First-principles data

According to r²SCAN, Hf2B3C (space group Imm2) has a cell volume per atom of 9.6 A^3/atom.

According to GGA-PBEsol, AlCo2Si2 (space group P-3m1, #164) (biaxially strained by -2% in the (0001) plane) has a cell volume per atom of 11.7 A^3/atom.

At the vdW-DF2 level, ZnCu2SiS3Te (space group Amm2, #38) (Cm atomic arrangement with 42% mixed pairs) (remark: doubtful: it includes the strain energy of another functional's geometry) shows a total energy with respect to the Cm configuration with 50% unlike-atom pairs of 12.29 meV atom⁻¹.

At the GGA-PBEsol level, AlGeNO2 (space group Imma, #74) (using the ScGeNO2 cell parameters) shows a computed bandgap of 0.00 eV.